DFT results

According to rev-vdW-DF2, the reaction AlCpI2* → AlCpI* + I* on Al-terminated Ni2Al3(10-11) (remark: this method missed its lab check; an adsorbate's ring lies on the surface, and has nearly left its metal) has a forward activation barrier from the adsorbed reactant of 0.11 eV.